Simulation summary

Crystal & Space group & Theory & Formation energy per atom [eV per atom] \\
\hline
Ba5P4 & Pnma & r2SCAN+rVV10 & -1.3 \\